First-principles data

compound & space group & system & theory & density of states within about 0.2 eV of the Fermi level [states/eV per atom] & spin polarisation near the Fermi level [%] & largest spin moment on one atom [μB] \\
\hline
TaV2Ge6 & C222 & (001) surface, 6.6 Å film & r2SCAN & 0.652 & 10.75 & 1.958 \\